r2SCAN predicts that the (110) surface of TaRh4Al5 (P4/mmm) (6.2 Å film) has a mean nearest-neighbour distance of 2.551 Å, a film thickness (nucleus to nucleus) of 4.307 Å and a shortest nearest-neighbor distance of 2.472 Å.